Calculated properties

We ran DFT-r2SCAN on NbPd6Sb in #123 and found that its volume is 15.8 Å³ per atom.
When Ce2SnS5 in Pbam is calculated with DFT-r2SCAN, the volume is 22.2 Å³ per atom.
When La8As3Se4 in #12 is calculated with r²SCAN+rVV10, the volume is 30.2 Å³ per atom.
When YTi2Pt2 in #139 is calculated with DFT-r2SCAN, the volume is 19.8 Å³ per atom.